First-principles data

CoNiPt2 (P4/mmm)
functional: DFT (r2SCAN)
saturation magnetization: 0.83 T
spin polarization P at the Fermi energy: -59 %

Na2CaMnCl6 (R3, #146)
functional: r2SCAN+U+rVV10
saturation magnetization: 0.24 T

Na3PuSb2Te6 (C2/m, #12)
functional: r2SCAN+rVV10
saturation magnetization: 0.15 T

MnFeNiAl (F-43m, #216)
functional: DFT (r2SCAN)
saturation magnetization: 0.91 T
spin polarization P at the Fermi energy: 61 %